Simulation summary

* hydroxylated SiO$_{2}$(101) in the α-cristobalite phase with 4.9 single (Q³) silanol sites per nm², butanethiol adsorbed, 10 Pa gas pressure, 1.63 nm² cell: transition-state theory on r2SCAN+rVV10 (remark: not checked against measurements) log10 of the equilibrium fractional coverage of the molecular (non-dissociated) precursor state at 250 °C, ignoring its reactions -7.4